HSE predicts that the (100) surface of PbTi2O5 in Pmmn (7.4 Å film) has a mean NN distance of 1.842 Å, a film thickness t from the outermost nuclear positions of 5.803 Å and a separation of the closest pair of atoms of 1.690 Å.
GGA-PBEsol predicts that the (100) surface of CoNi2Cu in I4/mmm (3.5 Å film) has a mean NN distance of 2.353 Å, a film thickness t from the outermost nuclear positions of 2.288 Å and a separation of the closest pair of atoms of 2.335 Å.
r²SCAN gives the (100) MoIr4Cu3Al4 surface in C2, #5 (8.1 Å film) a mean NN distance of 2.513 Å, a film thickness t from the outermost nuclear positions of 6.888 Å and a separation of the closest pair of atoms of 2.464 Å.
GGA-PBEsol gives the (11-20) surface of MnRhAs in P63mc (4.0 Å film) a mean NN distance of 2.473 Å, a film thickness t from the outermost nuclear positions of 2.594 Å and a separation of the closest pair of atoms of 2.438 Å.
r²SCAN gives the (100) YScAg4 surface in Cmmm, #65 (7.6 Å film) a mean NN distance of 2.896 Å, a film thickness t from the outermost nuclear positions of 5.383 Å and a separation of the closest pair of atoms of 2.812 Å.
GGA-PBEsol gives the (101) Fe5Pt3Pd2 surface in P4/mmm, #123 (10.6 Å film) a mean NN distance of 2.534 Å, a film thickness t from the outermost nuclear positions of 10.02 Å and a separation of the closest pair of atoms of 2.378 Å.
GGA-PBEsol predicts that the (110) MgNbCo2 surface in P4/mmm, #123 (6.4 Å film) has a mean NN distance of 2.507 Å, a film thickness t from the outermost nuclear positions of 4.627 Å and a separation of the closest pair of atoms of 2.373 Å.
r²SCAN predicts that the (100) Ag3SiTe4 surface in I-42m, #121 (15.4 Å film) has a mean NN distance of 2.613 Å, a film thickness t from the outermost nuclear positions of 15.92 Å and a separation of the closest pair of atoms of 2.502 Å.
r²SCAN gives the (010) surface of HfCoSi in Pnma (9.5 Å film) a mean NN distance of 2.394 Å, a film thickness t from the outermost nuclear positions of 8.005 Å and a separation of the closest pair of atoms of 2.233 Å.
HSE gives the (100) surface of AgCd2AlS4 in I-42m (8.6 Å film) a mean NN distance of 2.320 Å, a film thickness t from the outermost nuclear positions of 8.876 Å and a separation of the closest pair of atoms of 2.194 Å.
HSE06+D3 predicts that a two-dimensional (2D) nanosheet of HgBr2 in P-3m1, #164 (2 layers) has a mean NN distance of 2.827 Å, a z_max − z_min of the atomic positions of 9.529 Å and a mean interlayer distance of 6.389 Å.
GGA-PBEsol predicts that a (10-10) film of Hf2Si (about 12 Å thick, with Ta for the outermost Hf) has a mean NN distance of 2.684 Å, a z_max − z_min of the atomic positions of 10.46 Å and a substituent–host NN distance in the slab of 2.637 Å.
r²SCAN gives the (10-10) Pt3B2 surface in R-3c, #167 (6.8 Å film) a mean NN distance of 2.088 Å, a film thickness t from the outermost nuclear positions of 5.663 Å and a separation of the closest pair of atoms of 2.048 Å.
r2SCAN+D3(BJ) gives a two-dimensional (2D) nanosheet of γ′-GaSe (1 layer) a mean NN distance of 2.444 Å, a z_max − z_min of the atomic positions of 4.737 Å and an a-axis lattice constant of 3.763 Å.
r²SCAN predicts that the (001) ScGe surface in I4_1/amd, #141 (10.0 Å film) has a mean NN distance of 2.762 Å, a film thickness t from the outermost nuclear positions of 7.597 Å and a separation of the closest pair of atoms of 2.756 Å.
r²SCAN gives the (10-11) ZrTa2Ir2Ga2 surface in R-3m, #166 (11.1 Å film) a mean NN distance of 2.610 Å, a film thickness t from the outermost nuclear positions of 10.02 Å and a separation of the closest pair of atoms of 2.522 Å.